DFT results

Cd3GeS3Te (Amm2), -4.5% biaxial strain in the (001) plane by r2SCAN => hole eff. mass (directional harmonic avg.) 0.526 m_0, strain energy per atom 17.16 meV atom⁻¹, average in-plane normal stress (+ tensile, − compressive) -2.333 GPa
FeGe2Mg6 (P-62m), -4.5% biaxial strain in the (11-20) plane, other dimensions held by PBEsol+DMFT => largest persistent d-electron local moment in the paramagnet 1.482 μB, largest instantaneous d-electron local moment 2.029 μB, quasiparticle mass enhancement factor m*/mb 3.759
Sn3SeTe2 (I4/mmm) by SevenNet-0 (machine-learned potential) => cell volume per atom 31.3 Å^3/atom
AlAsIn2N2 (P3m1), +1% biaxial strain in the (0001) plane by PBEsol (remark: doubtful) => strain energy per atom 1.789 meV atom⁻¹
MnRh2Y (P4/mmm) by WC => magnetic moment 1.13 Bohr magnetons per atom
Al2Ca2Te5 (P-3m1), +0.8% biaxial strain in the (0001) plane by PET-OMAD-S+D3(BJ) (machine-learned potential) => strain energy per atom 0.846 meV atom⁻¹, average in-plane normal stress (+ tensile, − compressive) 0.546 GPa
Ca4ClPSe2 (I4/mmm) by r2SCAN (remark: doubtful) => electron effective mass 0.42 m_0
BIn3N4 (Imm2) by HSE06 => theoretical density 6.420 g/cm^3, average distance from each atom to its closest neighbor 1.875 Å, a-axis lattice constant 3.203 Å, b-axis length 10.38 Å, cell length c 6.399 Å
NbMn2Fe (P4/mmm) by SevenNet-0 (machine-learned potential) => softest optical mode frequency at q = 0 (negative if unstable) 114.4 cm-1
WCr2PtN (P4/mmm) by TM => ΔHf -0.28 eV atom⁻¹
PdSe2 (Pa-3), +1% uniaxial strain along [010] by LDA+SOC => strain energy per atom -0.033 meV atom⁻¹, applied uniaxial stress (σ > 0 for tension) 0.203 GPa
TiCuB (P-3m1) by r2SCAN => cell volume per atom 11.6 Å^3/atom
Pb2SSnSrTe3 (Pm) by r2SCAN => theoretical density 6.372 g/cm^3, average distance from each atom to its closest neighbor 3.032 Å, a-axis lattice constant 7.927 Å, b-axis length 4.501 Å, cell length c 7.936 Å, β (conventional cell) 107.6 deg
F5InMg (Immm) by HSE06 => cell volume per atom 13.8 Å^3/atom
Fe5Si (C2/m), spins ferromagnetic by optB86b-vdW => density of electronic states g(E) within roughly 0.2 eV on either side of the Fermi level 0.838 states/eV per atom, near-EF spin polarization 2.09 %, largest local spin magnetic moment μ_spin 2.282 μB
Zn3Mg2S4Se (I-4m2) by HSE06 => calculated E_gap 3.56 eV